Calculated properties

ordered CaZr0.5Ti0.5O3 (P4/mmm); PBEsol; calculated lowest direct bandgap 2.510 eV
carbon (Fd-3m), strained +3.6% in shear between [110] and [001]; r²SCAN; calculated lowest direct bandgap 5.244 eV [measured: unstrained C (diamond, Fd-3m): smallest direct gap = 7.4 eV (single crystal, 300 K, type IIa, optical)]
In5GaSe6, sheet, -1.5% biaxial strain in its plane; GLLB-SC; calculated lowest direct bandgap 3.031 eV
germanous oxide, freestanding sheet; HSE06@PBE; calculated lowest direct bandgap 3.837 eV